Simulation summary

GaAlAs2 (R3m) by DFT (PBEsol) (remark: without LO-TO splitting) => top zone-centre optical mode 370 cm-1
Ga4LaSr (I-4m2) by rMS-RPBEl => D(E) averaged from about 0.2 eV below to about 0.2 eV above E_F 0.736 states/eV per atom
Ba3SrAsBiO (Imm2) by HISS => calculated energy gap 1.2 eV
NbVC2 (Pmm2) by hybrid DFT (HSE06) => formation energy from the elements -0.1 eV per atom
GaBP2 (P-4m2) by optPBE-vdW => formation energy from the elements -0.2 eV per atom
CoRu4Mo (R3), (0001) in-plane biaxial strain of +1.6%, no out-of-plane cell relaxation by DFT (r2SCAN) => calculated energy gap 0.0 eV
Ru7Ag (P4/mmm), constrained to the AgCu7 lattice by HSE12 => D(E) averaged from about 0.2 eV below to about 0.2 eV above E_F 0.613 states/eV per atom
BiAlBa2O6 (Fm-3m) by SevenNet-0 (machine-learned potential) (remark: without LO-TO splitting) => top zone-centre optical mode 565 cm-1
HfZrGe2Sb2 (P4mm), constrained to the ZrNbGe2Sb2 lattice by rSCAN => calculated energy gap 0.0 eV
Ca3SrTeS3 (Amm2) by DFT (PBEsol) => formation energy from the elements -2.0 eV per atom
Pt3In4 (Cmmm) by DFT (r2SCAN) => mass density 12.75 g/cm3, average distance from each atom to its closest neighbor 2.785 angstrom, cell parameter a 6.784 angstrom, lattice constant b 8.974 angstrom, unit-cell parameter c 4.469 angstrom, mean distance d_avg of the 12 nearest atoms from the Pt site 2.957 angstrom
ZrTi2Sr3O9 (P-3m1), under biaxial strain of -2.4% in the (0001) plane by HSE03 => calculated E_g^dir 3.694 eV
AuNa3Te2 (R-3c) by r2SCAN+D4 => formation energy from the elements -0.9 eV per atom
Zn2SSe (I-42d) by DFT (PBEsol) => frequency of the lowest Γ-point optical mode (negative values denote imaginary frequencies) 75.84 cm-1
SrRbCsTe2O8 (R3m) by r2SCAN+D3(BJ) => formation energy from the elements -1.7 eV per atom
Cu2RhSc (I4/mmm) by PET-OMat-S (machine-learned potential) => atomic volume 14 Å3/atom